| compound | space group | theory | energy to give off Cl2 [eV per molecule] | mass that the first step gives off as Cl2 [%] |
|---|---|---|---|---|
| Rb₂NaCuCl₆ | Fm3̄m, cubic | r2SCAN+rVV10 | 0.61 | 7.5 |